* pristine (100) surface of TiN, reaction Mo(CO)6 → Mo(CO)5* + CO* at a full inhibitor layer of 1,2,4-triazole (bound by triazole → C2H2N3* + ½ H2; 5.6 per nm²), 1.78 nm² cell, gas at 10 Pa: transition-state theory on r²SCAN+rVV10 (remark: not checked against measurements; from a constrained structure, not a true saddle; its electronic state is in doubt; with estimated vibrations) log10 of the first-order pre-exponential factor for reaction of the adsorbed species in s⁻¹ at 250 °C 10.6, log10 of the forward rate constant from the adsorbed state (s⁻¹) at 250 °C -31.4
* α-cristobalite SiO2(101) with a surface NH2 density of 4.9 nm⁻², reaction N-H* + Hf(MeCp)2Me(OMe) → N-Hf(MeCp)2(OMe)* + CH4 (Hf(MeCp)2Me(OMe) = methoxo(methyl)bis(methylcyclopentadienyl)hafnium), 1.63 nm² cell, gas at 10 Pa: transition-state theory on r²SCAN+rVV10 (remark: this method missed its lab check on sticking probabilities; the slab has a lower form; the surface is metastable, as it has a lower form; with estimated vibrations) log10 of the first-order pre-exponential factor for reaction of the adsorbed species in s⁻¹ at 250 °C 10.3, log10 of the forward rate constant from the adsorbed state (s⁻¹) at 250 °C -1.8
* clean W(110), reaction Hf(NMe2)4 → Hf(NMe2)3* + NMe2* (Hf(NMe2)4 = tetrakis(dimethylamido)hafnium) at a full inhibitor layer of imidazole (bound by imidazole → C3H3N2* + ½ H2; 6.1 per nm²), less one molecule per cell,, 1.48 nm² cell, gas at 10 Pa: transition-state theory on r²SCAN+rVV10 (remark: not checked against measurements; the inhibitors move aside, over an unknown barrier; with estimated vibrations) log10 of the first-order pre-exponential factor for reaction of the adsorbed species in s⁻¹ at 250 °C 8.2, log10 of the forward rate constant from the adsorbed state (s⁻¹) at 250 °C -14.1
* 0.25 ML O(hcp)/Ru(0001) in the (2×2) phase, reaction [C6H5N]H* + Hf(NMe2)4 → [C6H5N]Hf(NMe2)3* + HNMe2 (Hf(NMe2)4 = tetrakis(dimethylamido)hafnium) at a full inhibitor layer of aniline (bound by aniline → C6H6N* + ½ H2; 4.0 per nm²), 1.76 nm² cell, gas at 10 Pa: transition-state theory on r²SCAN+rVV10 (remark: not checked against measurements; from a constrained structure, not a true saddle; with estimated vibrations) log10 of the first-order pre-exponential factor for reaction of the adsorbed species in s⁻¹ at 250 °C 9.7, log10 of the forward rate constant from the adsorbed state (s⁻¹) at 250 °C -30.2
* clean Cu(111), reaction [C4H9O3P]H* + Hf(MeCp)2Me(OMe) → [C4H9O3P]Hf(MeCp)2(OMe)* + CH4 (Hf(MeCp)2Me(OMe) = methoxo(methyl)bis(methylcyclopentadienyl)hafnium) at a full inhibitor layer of butylphosphonic acid (bound by BuPO3H2 → PC4H10O3* + ½ H2; 5.4 per nm²), 1.48 nm² cell, gas at 10 Pa: transition-state theory on r²SCAN+rVV10 (remark: not checked against measurements; from a constrained structure, not a true saddle; with estimated vibrations) log10 of the first-order pre-exponential factor for reaction of the adsorbed species in s⁻¹ at 250 °C 11.6
* amorphous HfO2 with 6.7 OH per 100 Å² of surface, reaction Hf(NMe2)4 → HfC8H24N4(H)* (in which the surface's O-H bond parts, with what it took from the surface in brackets; Hf(NMe2)4 = tetrakis(dimethylamido)hafnium) at a full inhibitor layer of (3-aminopropyl)triethoxysilane (bound by APTES + H* → SiC7H18NO2* + C2H6O; 1.7 per nm²), 1.19 nm² cell, gas at 10 Pa: transition-state theory on r²SCAN+rVV10 (remark: not checked against measurements; one patch of a glass that a learned potential made; with estimated vibrations) log10 of the first-order pre-exponential factor for reaction of the adsorbed species in s⁻¹ at 250 °C 9.9
* wurtzite-type CoO(0001) surface with a bridging OH coverage of 5.7 nm⁻² (model of the native oxide of Co), reaction MoO2Cl2 → MoO2Cl2* (between the inhibitors) at a full inhibitor layer of 3-hexyne (bound by hexyne + H* → C6H11*; 2.8 per nm²), less one molecule per cell,, 1.40 nm² cell, gas at 10 Pa: transition-state theory on r²SCAN+rVV10 (remark: not checked against measurements; a lower path may exist; a surface atom is drawn up, over an unknown barrier; from a constrained structure, not a true saddle; the reference layer relaxed to a lower form; the top may be a constrained point on the way into the layer; with estimated vibrations) log10 of the first-order pre-exponential factor for reaction of the adsorbed species in s⁻¹ at 400 °C 13.6, log10 of the forward rate constant from the adsorbed state (s⁻¹) at 400 °C -2.5
* amorphous Al2O3 with 7.2 OH per 100 Å² of surface, reaction O-H* + MoO2Cl2 → O-MoO2Cl* + HCl at a full inhibitor layer of pinacolborane (bound by HBpin + H* → BC6H12O2* + H2; 2.7 per nm²), 1.11 nm² cell, gas at 10 Pa: transition-state theory on r²SCAN+rVV10 (remark: not checked against measurements; from a constrained structure, not a true saddle; one patch of a glass that a learned potential made; the slab has a lower form; with estimated vibrations) log10 of the first-order pre-exponential factor for reaction of the adsorbed species in s⁻¹ at 400 °C 11.6, log10 of the forward rate constant from the adsorbed state (s⁻¹) at 400 °C 5.3
* clean Co(0001), reaction [C3H9O3Si]* + Ru(tmm)(CO)3 → [C3H9O3Si]Ru(tmm)(CO)2* + CO (Ru(tmm)(CO)3 = tricarbonyl(trimethylenemethane)ruthenium) at a full inhibitor layer of trimethoxy(propyl)silane (bound by Si(nPr)(OMe)3 → SiC6H15O3* + ½ H2; 1.4 per nm²), 1.47 nm² cell, gas at 10 Pa: transition-state theory on r²SCAN+rVV10 (remark: not checked against measurements; an upper limit; from a constrained structure, not a true saddle; the true top may be higher; with estimated vibrations) log10 of the first-order pre-exponential factor for reaction of the adsorbed species in s⁻¹ at 250 °C 12.5, log10 of the forward rate constant from the adsorbed state (s⁻¹) at 250 °C -9.1
* wurtzite ZnO(0001) surface hydroxylated with 5.6 OH/nm² at bridging sites, reaction MoO2Cl2 → MoO2Cl* + Cl* at a full inhibitor layer of aniline (bound by aniline + OH* → C6H6N* + H2O; 4.9 per nm²), less one molecule per cell,, 1.44 nm² cell, gas at 10 Pa: transition-state theory on r²SCAN+rVV10 (remark: not checked against measurements; from a constrained structure, not a true saddle; the polar slab has an unscreened field; the top may be a constrained point on the way into the layer; the top of the way in, as none of the reaction's own was located; with estimated vibrations) log10 of the first-order pre-exponential factor for reaction of the adsorbed species in s⁻¹ at 400 °C 14.4, log10 of the forward rate constant from the adsorbed state (s⁻¹) at 400 °C 9.1
* (2×1)-reconstructed Si(100) with each dimer capped by one NH2 and one H (NH2 groups all on the same side of the row), reaction Si-H* + MoO2Cl2 → Si-(MoO2Cl2·H)*, 1.18 nm² cell, gas at 10 Pa: transition-state theory on r²SCAN+rVV10 (remark: this method missed its lab check on sticking probabilities; an approximate top, which may be no true saddle) log10 of the first-order pre-exponential factor for reaction of the adsorbed species in s⁻¹ at 250 °C 13.2, log10 of the forward rate constant from the adsorbed state (s⁻¹) at 250 °C 3.8